compound & space group & case & theory & result \\
\hline
NbIrB$_3$ & #63 & (131) surface & the study of adsorption in HSE06+D4 (starting from r2SCAN's structures) & hydrogen adsorption energy E$_{ads}$ at the HSE06-D4 level -0.57 eV \\
ε-Hf$_3$N$_2$ & - & (0001) surface & the study of adsorption in HSE06+D4 (starting from r2SCAN's structures) & hydrogen adsorption energy E$_{ads}$ at the HSE06-D4 level -1.62 eV \\
Zr$_4$Zn$_2$S & #227 & (111) surface & the study of adsorption in HSE06+D4 (starting from r2SCAN's structures) & hydrogen adsorption energy E$_{ads}$ at the HSE06-D4 level -1.35 eV; nitrogen adsorption energy E$_{ads}$ at the HSE06-D4 level -2.93 eV; HSE06-D4 adsorption energy of H relative to that of N 1.59 eV \\
Rh$_2$AlSi$_2$ & #164 & (0001) surface & the study of adsorption in HSE06+D4 (starting from r2SCAN's structures) & hydrogen adsorption energy E$_{ads}$ at the HSE06-D4 level -0.064 eV \\